optB86b-vdW gives monoclinic S6 Sn1 Ta1 Zr1 (#8) a D(E) averaged from about 0.2 eV below to about 0.2 eV above EF of 0.252 states/eV per atom.
EAM (force field) gives Co5PdNi2 (R3m) an elastic stiffness constant C44 of 54.39 GPa, a Poisson's ratio (Voigt–Reuss–Hill average) of 0.342, a vL (polycrystal) of 5.269 km/s, an aggregate shear-wave velocity VS of 2.580 km/s and a Debye characteristic temperature from elastic data of 380.2 K.